First-principles data

compound & space group & case & functional & result \\
\hline
Hf2 Nb1 Se2 Te4 & P3m1, No. 156 & +1.5% biaxial strain in the (0001) plane & HSE06+D3(BJ) & DOS near E$_{F}$ (about ±0.2 eV) 0.254 states/eV per atom \\
Ag1 In4 Ta5 & P4/mmm, No. 123 & - & GGA-PBEsol & DOS near E$_{F}$ (about ±0.2 eV) 0.572 states/eV per atom \\
Mo1 Nb1 Se6 W1 & Cm, No. 8 & at 3 GPa & optB86b-vdW & DOS near E$_{F}$ (about ±0.2 eV) 0.398 states/eV per atom \\
Ba5 Mg1 & Cmmm, No. 65 & - & HISS & DOS near E$_{F}$ (about ±0.2 eV) 1.137 states/eV per atom; G$_{H}$ 5.66 GPa; isotropic Young's modulus in the Voigt–Reuss–Hill (VRH) scheme 14.12 GPa; total energy with respect to the C2/m structure 30.24 meV atom⁻¹; VRH Poisson's ratio 0.247; polycrystalline longitudinal sound velocity 2.232 km s⁻¹ \\
ZrRuCo4 & F-43m & +2% biaxial strain in the (001) plane, other dimensions held & BEEF-vdW & DOS near E$_{F}$ (about ±0.2 eV) 1.127 states/eV per atom; spin polarization ratio near the Fermi energy -60.98 %; largest single-site spin moment (m$_{max}$) 1.526 μB \\
Pb2HgSnS4 & Pmm2 & - & TASK & DOS near E$_{F}$ (about ±0.2 eV) 0.084 states/eV per atom \\
YLuCu2In4 & Amm2 & - & GGA-PBEsol & DOS near E$_{F}$ (about ±0.2 eV) 0.414 states/eV per atom \\
Ni2In3 & P-3m1 & +0.75% uniaxial strain along [11-20] & v2-sregTM & DOS near E$_{F}$ (about ±0.2 eV) 0.343 states/eV per atom \\